PET-OMat-S (machine-learned potential) gives the Ta-Nb-Co compound Ta5Nb3Co (Imm2) a transverse sound velocity vt of the polycrystalline aggregate of 1.787 km/s and an elastic Debye temperature θD of 232.2 K.

PET-MAD-S 1.6 (machine-learned potential) gives Pd7SnPb7 (Pm) a transverse sound velocity vt of the polycrystalline aggregate of 1.390 km/s and an elastic Debye temperature θD of 166.5 K.

MACE-MPA-0 (machine-learned potential) gives HfV2Mo3Si3 (hafnium vanadium molybdenum silicide) (Amm2) a transverse sound velocity vt of the polycrystalline aggregate of 3.400 km/s and an elastic Debye temperature θD of 459.2 K.

PET-OMat-S (machine-learned potential) gives the Nb-W-Rh-Al compound Nb2WRh3Al6 (Cmmm) a transverse sound velocity vt of the polycrystalline aggregate of 3.122 km/s and an elastic Debye temperature θD of 421.3 K.

DFT-PBEsol gives CaCoNiGe2 (calcium cobalt nickel germanide) (I-4m2) a transverse sound velocity vt of the polycrystalline aggregate of 2.885 km/s and an elastic Debye temperature θD of 380.7 K.

PET-OMat-S (machine-learned potential) predicts that Hf2Ti4PdSb (Pm) has a transverse sound velocity vt of the polycrystalline aggregate of 2.356 km/s and an elastic Debye temperature θD of 297.8 K.

PET-OMAD-S (machine-learned potential) gives La2Zn4Ge2CN (C2/m) a transverse sound velocity vt of the polycrystalline aggregate of 2.358 km/s and an elastic Debye temperature θD of 306.6 K.

PET-OMat-S (machine-learned potential) gives CsRbMgFeH6 (P3m1) a transverse sound velocity vt of the polycrystalline aggregate of 1.869 km/s and an elastic Debye temperature θD of 244.3 K.